compound & space group & system & functional & result \\
\hline
GeSiO4 & C2221 & (110) surface, 15.2 Å film & DFT-PBE & mean nearest-neighbor separation 1.664 Å; film thickness (nucleus to nucleus) 14.05 Å; minimum distance between any two atoms 1.621 Å \\
W2Ag & Fmmm & (010) surface, 8.9 Å film & DFT-PBE & mean nearest-neighbor separation 2.687 Å; film thickness (nucleus to nucleus) 7.084 Å; minimum distance between any two atoms 2.533 Å \\
Fe$_{4}$Co(0001) surface & R-3m & 12.3 Å thick layer & DFT-PBE & mean nearest-neighbor separation 2.405 Å; film thickness (nucleus to nucleus) 11.27 Å; minimum distance between any two atoms 2.339 Å \\
NiZnAs2Te2 & Pmn21 & (100) surface, 4.3 Å film & DFT-PBEsol & mean nearest-neighbor separation 2.384 Å; film thickness (nucleus to nucleus) 2.885 Å; minimum distance between any two atoms 2.229 Å \\
KSb(010) surface & P2$_{1}$/c & 14.2 Å thick layer & DFT-PBE & mean nearest-neighbor separation 3.206 Å; film thickness (nucleus to nucleus) 12.90 Å; minimum distance between any two atoms 2.765 Å \\
orthorhombic NiGe(100) surface & Pnma & 5.3 Å thick layer & DFT-PBEsol & mean nearest-neighbor separation 2.329 Å; film thickness (nucleus to nucleus) 4.655 Å; minimum distance between any two atoms 2.294 Å \\
half-Heusler TiNiSn(110) surface & - & 8.3 Å thick layer & DFT-PBEsol & mean nearest-neighbor separation 2.444 Å; film thickness (nucleus to nucleus) 6.599 Å; minimum distance between any two atoms 2.344 Å \\
B2 RhAl & Pm-3m & (110) surface, 10.6 Å film & DFT-PBE & mean nearest-neighbor separation 2.562 Å; film thickness (nucleus to nucleus) 8.668 Å; minimum distance between any two atoms 2.515 Å \\
SnSiC2 & P63mc & (10-10) surface, 14.5 Å film & DFT-PBE & mean nearest-neighbor separation 1.944 Å; film thickness (nucleus to nucleus) 13.57 Å; minimum distance between any two atoms 1.738 Å \\
akimotoite (MgSiO$_{3}$) & - & (0001) face, 18.3 Å thick layer & DFT-r2SCAN & mean nearest-neighbor separation 1.807 Å; film thickness (nucleus to nucleus) 16.45 Å; minimum distance between any two atoms 1.741 Å \\
LuNbSe6 & Pm & sheet, 2 layers & PBE+D3(BJ) & mean nearest-neighbor separation 2.585 Å; distance between the outermost atomic planes 16.20 Å; average layer spacing d$_{avg}$ 9.495 Å \\
In$_{3}$Al$_{2}$P$_{2}$As$_{3}$(11-20) surface & R3m & 6.2 Å thick layer & DFT-r2SCAN & mean nearest-neighbor separation 2.451 Å; film thickness (nucleus to nucleus) 4.888 Å; minimum distance between any two atoms 2.308 Å \\
CoAl$_{2}$(10-10) surface & P-3m1 & 9.5 Å thick layer & DFT-PBE & mean nearest-neighbor separation 2.525 Å; film thickness (nucleus to nucleus) 9.011 Å; minimum distance between any two atoms 2.361 Å \\
CsCl-type CoTi(110) surface & - & 4.2 Å thick layer & DFT-PBE & mean nearest-neighbor separation 2.390 Å; film thickness (nucleus to nucleus) 2.150 Å; minimum distance between any two atoms 2.390 Å \\
HfTaC$_{2}$(110) surface & P4/mmm & 6.8 Å thick layer & DFT-PBEsol & mean nearest-neighbor separation 2.203 Å; film thickness (nucleus to nucleus) 4.581 Å; minimum distance between any two atoms 2.087 Å \\
Ru$_{2}$CoNi$_{3}$Al$_{6}$(010) surface & Cmmm & 12.5 Å thick layer & DFT-PBE & mean nearest-neighbor separation 2.477 Å; film thickness (nucleus to nucleus) 10.52 Å; minimum distance between any two atoms 2.402 Å \\
Ti$_{4}$VCN$_{4}$(001) surface & Immm & 7.4 Å thick layer & DFT-PBEsol & mean nearest-neighbor separation 2.020 Å; film thickness (nucleus to nucleus) 5.873 Å; minimum distance between any two atoms 1.961 Å \\
LiAl$_{3}$ & - & (111)-oriented film, ca. 12 Å thick, outermost aluminum exchanged for magnesium & DFT-PBEsol & mean nearest-neighbor separation 2.779 Å; distance between the outermost atomic planes 9.665 Å; nearest-neighbour distance from a substitution site to the rest of the slab 2.853 Å \\
BaNCSCl(010) surface & P2$_{1}$/m & 9.3 Å thick layer & DFT-r2SCAN & mean nearest-neighbor separation 1.960 Å; film thickness (nucleus to nucleus) 7.671 Å; minimum distance between any two atoms 1.177 Å \\
Li$_{2}$AgSn$_{2}$ & - & (001)-oriented film, film thickness ~10 Å, plane indexed on the ordered lattice, Cd replacing the outermost Li atoms & DFT-PBEsol & mean nearest-neighbor separation 2.767 Å \\
VGaC2 & P6_3mc & (11-20) face, 4.9 Å thick & DFT-PBEsol & mean nearest-neighbor separation 1.865 Å; film thickness (nucleus to nucleus) 3.278 Å; minimum distance between any two atoms 1.771 Å \\
Ti$_{4}$S$_{4}$Te$_{3}$Se & - & 2D sheet & DFT-PBEsol & mean nearest-neighbor separation 2.502 Å; distance between the outermost atomic planes 3.366 Å; unit-cell parameter a 6.856 Å; mean bond length at the Se site for 3-fold coordination 2.582 Å; mean bond length at the Te site for 3-fold coordination 2.805 Å \\
NiWO$_{4}$(001) surface & P2/c & 4.9 Å thick layer & DFT-PBEsol & mean nearest-neighbor separation 1.808 Å; film thickness (nucleus to nucleus) 4.253 Å; minimum distance between any two atoms 1.769 Å \\
ilmenite NaSbO3 & R-3 & (11-20) surface, 5.3 Å film & DFT-r2SCAN & mean nearest-neighbor separation 1.987 Å; film thickness (nucleus to nucleus) 5.075 Å; minimum distance between any two atoms 1.855 Å \\